Calculated properties

At the RPBE//rev-vdW-DF2 level, SiBrCl<sub>2</sub> on Si-terminated tetragonal MoSi<sub>2</sub>(112) (remark: the same calculation in rev-vdW-DF2 missed its lab check) shows a formation energy (against HCl(g), SiH4(g), HBr(g) and H2(g)) of -2.61 eV.

According to r2SCAN+rVV10, the reaction Si-H* + Hf(MeCp)2Me2 → Si-Hf(MeCp)2Me* + CH4 (Hf(MeCp)2Me2 = dimethylbis(methylcyclopentadienyl)hafnium) on H-passivated Si(100)-2×1 with each dimer atom bonded to one H (cell footprint 1.18 nm²) (remark: this method missed its lab check on barriers; crowded by its periodic images) has an activation barrier (from the adsorbed state) of 1.02 eV.

According to transition-state theory on r2SCAN+rVV10, the reaction Si-N + HF → Si-F + H-N of one molecule with one Si-N bond in a-Si<sub>4</sub>O<sub>5</sub>N<sub>2</sub> (attack at Si bearing 3 O and 1 N, on one 1.84 Å bond picked for its low-lying product, the leaving N shared by 3 Si at 110° and 142° to the bond) (remark: not checked against measurements; a learned potential made the glass; rough, as the saddle's unstable mode wasn't resolved; no tunnelling or back reaction) has a log10 of the prefactor in s⁻¹ (including the zero-point term, 900 °C) of 13.0.

At the r2SCAN with HSE06 band edges level, H substituting for F (H<sub>F</sub>) in α-AlF<sub>3</sub> shows a highest stable charge of 2 e and a lowest stable charge of 0.00 e.

According to transition-state theory on ωB97M-V//r2SCAN+rVV10 with a CCSD(T) cluster correction, the etch step (*O)2SiF2 + HCl(g) → (*O)SiClF2 + *OH (HCl breaking the Si-O back bond; once the site has reacted with 1 HF) on amorphous SiO2 with 4.1 OH per nm² (at a site where one Si atom starts bonded to F at 1.57, F at 1.58, O at 1.59, O at 1.61 Å, 1.45 nm² cell) (remark: r2SCAN+rVV10 missed its lab check on barriers; one patch of a glass that a learned potential made; one site of one small amorphous model; the surface is metastable, as it has a lower form) has a log10 of the rate of crossing the barrier in s⁻¹ (from the gas at 1 Torr, per free site, 25 °C) of -18.2, a log10 of the rate of crossing the barrier in s⁻¹ (from the gas at 1 Torr, per free site, 250 °C) of -9.4, a log10 of the rate of crossing the barrier in s⁻¹ (from the gas at 1 Torr, per free site, 600 °C) of -4.6, a log10 of the rate constant of crossing the barrier in s⁻¹ (from the adsorbed state, 25 °C) of -14.4, a log10 of the rate constant of crossing the barrier in s⁻¹ (from the adsorbed state, 250 °C) of -3.2 and a log10 of the rate constant of crossing the barrier in s⁻¹ (from the adsorbed state, 600 °C) of 2.8.

At the DFT-r2SCAN level, 3C-SiC (space group F-43m) with 0.926% of the Si atoms replaced by Sb (4.5×10²⁰ cm⁻³) (neutral dopants in a periodic supercell, undoped r2SCAN lattice parameters, without SOC) (remark: not checked against measurements) shows a band velocity relative to the undoped band's (corrected for the array's band folding, at the Fermi surface) of 1, a spectral weight kept by the unfolded band (at the Fermi surface) of 99 %, a share of the band on Sb (at the Fermi surface) of 3.2 % and a share of the band on the replaced atom before doping (at the Fermi surface) of 0.6 %.

At the DFT-r2SCAN level, an N vacancy near the interface of Si3N4 on the polar faces of GaN (5.3 Å into the amorphous Si3N4 from interface 2, the N face, (000-1), of GaN against Si3N4, at a site bonded to 3 Si) (remark: one site in one model; includes a wider rearrangement of the stack; the defect moves or rebonds away from this site; not converged with the cell's size; the same calculation in HSE06 missed its lab check) shows a transition level above valence band of GaN (+3/+1) of 1.02 eV.

At the DFT-r2SCAN level, an O atom (bonded to 1 In and 2 Ga; 3.59 Å from the defect) at an O vacancy (charge +2; the missing O was bonded to 1 In and 2 Ga; nearest metals Ga at 1.8 Å, In at 2.3 Å, Ga at 2.7 Å, Ga at 2.8 Å and In at 3.2 Å) in amorphous ternary oxide containing indium and gallium in a mole ratio of 1 to 1 (remark: not checked against measurements; a learned potential made the glass; includes a lasting rearrangement of the glass; without the cell's charged background, about 0.2 eV higher per unit of positive charge; with the core hole its sign may differ) shows an initial-state O 1s binding-energy shift (relative to its element's mean in the defect-free film) of -0.79 eV and an initial-state O 1s binding-energy shift (relative to the same atom without the defect) of -0.29 eV.

According to LAK on r2SCAN geometries, a Zn atom (neighbours O at 1.85, 1.87 and 1.99 Å; nearest metal Zn at 3.10 Å; 1.89 Å from the defect) at an O vacancy (charge +2; the missing O was bonded to 3 In and 1 Zn; nearest metals Zn at 1.9 Å, In at 2.3 Å, In at 2.4 Å, In at 2.6 Å and In at 3.4 Å) in amorphous multicomponent oxide with In, Ga and Zn cations in a mole ratio of 3:1:2 (remark: such values missed their lab check; a learned potential made the glass; includes a lasting rearrangement of the glass) has a quadrupole coupling C_Q of ⁶⁷Zn of 50.0 MHz and a field-gradient asymmetry η of 0.65.

According to DFT-r2SCAN, La on Si's site in a stack of amorphous SiO2 between Ru(0001) electrodes with 1.1 more O per nm² (8.6 Å from the electrode's outer plane at interface 1, in the amorphous SiO2, at a site bonded to 4 O, 10.5×10¹³ per cm²) (remark: one site in one model) has a charge state at the electrode's Fermi level of -1 e, a number of Bader electrons that the electrode gains from the defect of -0.55, a Bader charge of the La atom of 2.20 e and a length of the La atom's shortest bond, to O of 2.24 Å.

At the r2SCAN+rVV10//rev-vdW-DF2 level, surface decomposition of AlHI<sub>2</sub>* to AlHI* + I* on the Al termination of θ-CuAl<sub>2</sub>(001) (remark: the same calculation in rev-vdW-DF2 missed its lab check) shows an activation barrier from the adsorbed reactant of 0.29 eV and an energy of the transition state relative to the gas-phase reactant of -1.88 eV.

At the r2SCAN on r2SCAN+rVV10 geometries level, a C atom (in C10H8Co; bonded to 2 C and Co, and to 2 Co of the surface; one of 2 alike) of reacted CoCp2 (split into C10H8Co (on Co) and 2 × H (on Co)) on clean Co(0001) surface (adsorbate coverage of 1.19 per nm²) (remark: other products may be lower) shows a Bader charge of C (ground state) of -0.29 e, a Bader charge of C (with the core hole, counting its charge) of -1.09 e and an adsorbate's gain of Bader electrons with the core hole (which overstates the charge transfer) of 0.88.